Computed values

## Ca2Pd6As3 (P31m)
HSE results
near-Fermi-level density of states (DOS, window half-width ≈ 0.4 eV): 0.224 states/eV per atom

## ZnSn$_2$ (No. 140)
r²SCAN results
near-Fermi-level density of states (DOS, window half-width ≈ 0.4 eV): 0.394 states/eV per atom

## Ca$_2$RhZn$_3$ (No. 166)
r²SCAN results
near-Fermi-level density of states (DOS, window half-width ≈ 0.4 eV): 0.565 states/eV per atom

## Pd$_4$GaAl$_3$ (No. 146), neutral Ga vacancy ($\mathrm{V_{Ga}}$), 32-atom cell
r2SCAN+rVV10+SOC results
near-Fermi-level density of states (DOS, window half-width ≈ 0.4 eV): 0.340 states/eV per atom

## EuSeS (Cm)
SOGGA results
near-Fermi-level density of states (DOS, window half-width ≈ 0.4 eV): 1.597 states/eV per atom
spin polarization P close to the Fermi level: 90.68 %
maximum site-projected spin moment: 6.268 Bohr magnetons

## AuCu$_3$In (No. 15), Pb substitutional on In ($\mathrm{Pb_{In}}$), 1 in 6
GGA-PBEsol results
near-Fermi-level density of states (DOS, window half-width ≈ 0.4 eV): 0.282 states/eV per atom

## orthorhombic Cu$_2$GeSe$_3$, B substitutional on Ge ($\mathrm{B_{Ge}}$), 1 in 5
HISS results
near-Fermi-level density of states (DOS, window half-width ≈ 0.4 eV): 0.152 states/eV per atom

## Fe$_2$CoPt$_3$ (No. 123), Pd substitutional on Pt ($\mathrm{Pd_{Pt}}$) (site 3 of 4), 16.7% Pd
r²SCAN results
near-Fermi-level density of states (DOS, window half-width ≈ 0.4 eV): 0.662 states/eV per atom
spin polarization P close to the Fermi level: -56.93 %
total spin moment per cell: 18.66 Bohr magnetons
maximum site-projected spin moment: 3.181 Bohr magnetons